Simulation summary

- monoclinic HfO2(010) between Pt(111) electrodes, model's 4 Pt atoms bonded to nine Pt in the electrode in a stack: PBEsol on r2SCAN geometries (remark: atoms' shifts narrowly missed their lab check; one small model of the interface) mean initial-state Pt 4f BE shift vs. the mean BE inside the electrode -0.45 eV, minimum initial-state Pt 4f core-level shift relative to the mean line inside the electrode -0.64 eV, maximum initial-state ΔEB(Pt 4f) relative to the mean EB inside the electrode -0.28 eV